Crystal	Case	Functional	Remark	log₁₀ of the forward reaction rate (s⁻¹) including zero-point energy at 125 °C	log₁₀ of the forward reaction rate (s⁻¹) including zero-point energy at 400 °C	log10 k_−1 (k_−1 in s⁻¹, reverse step, ZPE-corrected) at 125 °C	log10 k_−1 (k_−1 in s⁻¹, reverse step, ZPE-corrected) at 400 °C
•N=Si2 center near the Si3N4 interface with polar GaN surfaces	5.2 Å into the amorphous Si3N4 from interface 1, the Ga face, (0001), of GaN against Si3N4, total charge 0, reaction: N• + H2 → N-H + H	HSE06 + transition-state theory with a kT/h prefactor	one path at one site in one model; not checked against measurements	6.5	9.3	3.4	7.5